Computed values

When a film of hexagonal Pt2Si3(10-10) on α-CdP2(100) is calculated with r2SCAN+rVV10, the shortest interatomic distance across the interface is 2.29 angstrom and the interfacial dipole is 1.13 eV. When a film of rhombohedral zinc hexafluorostannate (11-20) on tetragonal magnesium fluoride (100) is calculated with r2SCAN+rVV10, the work of separation W_sep is 0.909 J/m2, the shortest interatomic distance across the interface is 1.97 angstrom and the interfacial dipole is 0.557 eV.